| compound | case | method | remark | result |
|---|---|---|---|---|
| interstitial O near the interface of amorphous HfO2 on amorphous SiO2 | 3.4 Å into the amorphous HfO2 from interface 2, bonded to 2 O at charge +2, bonded to 4 Hf at charge -2, Fermi level at the VBM of amorphous HfO2, against O2 molecules | hybrid DFT (HSE06) | one site in one model; its depth differs with its charge; not checked against measurements | formation energy (charge +1) 0.81 eV |
| H* on Si-terminated PtSi(011), axes b < a < c, pre-covered by 5.1 H*/nm² | in-plane cell area 1.58 nm² | r2SCAN+rVV10//rev-vdW-DF2 | the same calculation in rev-vdW-DF2 missed its lab check on clean surfaces | formation energy (against H2(g)) 0.00 eV; change in adsorption energy from the clean surface (positive if weaker) 0.81 eV |
| adsorbed COOH on the silicon-terminated (210) surface of HfSi (indexed with b < c < a) | - | rev-vdW-DF2 | this method missed its lab check | formation energy (against H2O(g), CH4(g) and H2(g)) 1.07 eV |
| AlH2Cp adsorbed on Al/Cu-terminated θ-CuAl2(101) | - | RPBE//rev-vdW-DF2 | the same calculation in rev-vdW-DF2 missed its lab check | formation energy (against AlH2Cp(g)) -0.56 eV; formation energy (against Al(s), CH4(g) and H2(g)) 6.60 eV |